{"compound": "CeSeH", "space_group": "No. 194", "system": "Te_{Se} center, substituted fraction x = 1/8", "method": "GGA-PBEsol", "cell parameter a [Å]": 3.974, "unit cell dimension c [Å]": 7.849, "avg. dopant–NN distance (12 neighbors) [Å]": 3.052, "volume change per atom [%]": 2.195}
{"compound": "Ni8LaSr3", "space_group": "No. 160", "method": "r²SCAN", "calculated bandgap energy [eV]": 0.00}
{"compound": "AuCs4HCl2", "space_group": "No. 10", "system": "O_{Cl} center (site 1 of 2), substituted fraction x = 1/8", "method": "r2SCAN+rVV10", "calculated largest energy gap near the Fermi level [eV]": 1.732, "calculated highest occupied to lowest unoccupied eigenvalue gap [eV]": 0.681}
{"compound": "Cr5MgTe3Se5", "space_group": "No. 8", "method": "r²SCAN", "net magnetization [Bohr magnetons per atom]": 1.14}
{"compound": "Al4Cu2Rh", "space_group": "No. 65", "system": "Al_{Rh}^{0} center, 42-atom supercell", "method": "vdW-DF", "DOS near EF (about ±0.4 eV) [states/eV per atom]": 0.204}
{"compound": "Pd2RhY3Mg3(10-10) surface", "space_group": "No. 189", "system": "12.6 Å thick film", "method": "r2SCAN+D3(BJ)-ATM", "DOS near EF (about ±0.2 eV) [states/eV per atom]": 0.688}
{"compound": "Os3RuP2O10", "space_group": "No. 12", "method": "GGA-PBEsol", "V/N [Å³ per atom]": 11.5}
{"compound": "NP-SnPdLa", "method": "HSE", "DOS near EF (about ±0.4 eV) [states/eV per atom]": 0.566}
{"compound": "Ga2AlIn3P6", "space_group": "No. 8", "method": "HSE", "remark": "doubtful: it includes the strain energy of another functional's geometry", "enthalpy of mixing ΔH_mix from the Cm end members InGaP2 and InAlP2 [meV per atom]": 0.154}
{"compound": "Sc3GeS2(001) surface", "space_group": "No. 71", "system": "16.7 Å thick film", "method": "GGA-PBEsol", "DOS near EF (about ±0.2 eV) [states/eV per atom]": 0.351}
{"compound": "ZnNiPr", "space_group": "No. 189", "system": "Pd_{Ni} center (next to 6 Pr and 3 Zn), Pd doping level: 16.7%", "method": "MVS", "remark": "doubtful: the cells may be in different spin or electronic states, so their differences needn't come from the stated change", "DOS near EF (about ±0.4 eV) [states/eV per atom]": 0.978, "spin polarization ratio near the Fermi energy [%]": 37.42, "total magnetization of the cell [μ_B]": 15.16, "maximum spin magnetic moment on a single atom [μ_B]": 2.053}
{"compound": "Ga2ZnCu9", "space_group": "No. 123", "system": "Zn_{Cu}^{0} center (site 3 of 4), 48-atom supercell", "method": "r²SCAN", "average nearest-neighbor outward relaxation at the defect site [Å]": 0.020, "largest host-atom relaxation distance [Å]": 0.054}
{"compound": "Ga3In2P5", "space_group": "No. 119", "method": "r²SCAN", "cell parameter a [Å]": 3.974, "unit cell dimension c [Å]": 28.32}
{"compound": "In2Al2P3As", "space_group": "Fmm2", "system": "neutral As-on-In antisite, 32-atom cell, from the pure elements", "method": "PBEsol+D3(BJ)", "remark": "doubtful: it includes the strain energy of another functional's geometry", "ΔEf [eV]": 1.82}
{"compound": "CrIrCo2", "space_group": "Cmcm", "system": "(001) surface, 4.0 Å film", "method": "HSE03", "calculated bandgap energy [eV]": 0.00}
{"compound": "NiCoMn2", "space_group": "No. 12", "method": "MEAM (force field)", "bulk modulus K [GPa]": 165}
{"compound": "TiRh2Al", "space_group": "I4/mmm", "system": "(100) surface, 6.2 Å film", "method": "mBEEF", "remark": "doubtful: it includes the strain energy of another functional's geometry", "specific surface energy [J m-2]": 2.37}
{"compound": "In3SeF7", "space_group": "No. 156", "method": "LDA", "remark": "without LO-TO splitting", "ω_max(Γ) [cm-1]": 448}
{"compound": "TaTi3V6W2", "space_group": "R3m", "method": "HSE", "E_form [eV per atom]": 0.00}
{"compound": "In2TeS", "space_group": "No. 160", "system": "two-dimensional (2D) nanosheet, N = 3 layers", "method": "r2SCAN+SOC", "remark": "doubtful", "E_vac − E_CBM [eV]": 5.35}
{"compound": "stannite HgCu2GeTe4", "space_group": "No. 121", "system": "Tl_{Hg} center, substituted fraction x = 1/4", "method": "N12", "calculated highest occupied to lowest unoccupied eigenvalue gap [eV]": 0.000}
{"compound": "V2CSn MAX phase(11-20) surface", "system": "7.7 Å thick film", "method": "r²SCAN", "electron work function [eV]": 4.09}
{"compound": "Ga5N4As", "space_group": "No. 160", "system": "O_{i}^{0} center, 30-atom supercell", "method": "GGA-PBEsol", "DOS near EF (about ±0.4 eV) [states/eV per atom]": 0.059}
{"compound": "orthorhombic ruthenium diboride(100) surface", "system": "14.3 Å thick film", "method": "GAM", "DOS near EF (about ±0.2 eV) [states/eV per atom]": 0.256}
{"compound": "Hg3BeS4", "space_group": "No. 121", "system": "Ag_{Hg} center (site 1 of 2), substituted fraction x = 1/24", "method": "EV93", "remark": "doubtful: the moment doesn't fit the electron count, so bands are partly filled on this k-mesh", "calculated largest energy gap near the Fermi level [eV]": 0.917, "calculated highest occupied to lowest unoccupied eigenvalue gap [eV]": 0.000}
{"compound": "HgAg2GeS2Te2(110) surface", "space_group": "No. 42", "system": "15.0 Å thick film", "method": "GGA-PBEsol", "specific surface energy [J m-2]": 0.24}
{"compound": "Cr3GaC2", "space_group": "P63/mmc", "system": "neutral Ga-on-Cr antisite (6-fold site), 48-atom cell", "method": "r2SCAN+rVV10", "DOS near EF (about ±0.4 eV) [states/eV per atom]": 0.458, "spin polarization ratio near the Fermi energy [%]": 48.57, "total magnetization of the cell [μ_B]": 40.41, "maximum spin magnetic moment on a single atom [μ_B]": 1.998}
{"compound": "Bi6AuPd(11-20) surface", "space_group": "No. 148", "system": "7.0 Å thick film", "method": "HSE", "calculated bandgap energy [eV]": 0.00}
{"compound": "RhTa", "system": "(001) surface slab, ~11 Å slab cut parallel to {0001} of the hexagonal parent structure, with Ir occupying the outermost Rh sites", "method": "mBEEF", "remark": "doubtful: the cells may differ in a second way, such as a distortion that only some of them made, so their differences needn't come from the stated change", "DOS near EF (about ±0.2 eV) [states/eV per atom]": 0.663}
{"compound": "Ru4SeCl9Br2", "space_group": "Cm", "system": "close pair", "method": "rVV10", "DOS near EF (about ±0.4 eV) [states/eV per atom]": 0.705}
{"compound": "SnCoMg2", "space_group": "No. 194", "system": "In_{Sn} center, substituted fraction x = 1/8", "method": "GGA-PBEsol", "energy of substitution [eV]": 0.70}
{"compound": "Sr2In", "space_group": "P31m", "system": "neutral In interstitial, 27-atom cell, Sr-rich", "method": "optB88-vdW", "remark": "doubtful: it includes the strain energy of another functional's geometry", "ΔEf [eV]": 0.21}